Calculations on aqueous [ZrF(OH)2(H2O)4]⁺ (pentagonal bipyramidal, singlet) with B3LYP-D4/C-PCM with no outer waters yield an internuclear distance of the Zr–F bond of 1.994 Å, a Zr–OH distance of 1.999 Å, a shortest Zr–OH2 bond length of 2.301 Å and a longest Zr–water bond distance of 2.374 Å.
Calculations on aqueous [ZrF4(H2O)4] (dodecahedral, singlet) with B3LYP-D4/C-PCM with no outer waters yield an internuclear distance of the Zr–F bond of 2.012 Å, a shortest Zr–OH2 bond length of 2.397 Å and a longest Zr–water bond distance of 2.427 Å.
Calculations on [ZrF₂(H₂O)₆]2+ in water (snub disphenoid, spin singlet) with B3LYP-D4/C-PCM with no outer waters yield an internuclear distance of the Zr–F bond of 1.966 Å, a shortest Zr–OH2 bond length of 2.266 Å and a longest Zr–water bond distance of 2.339 Å.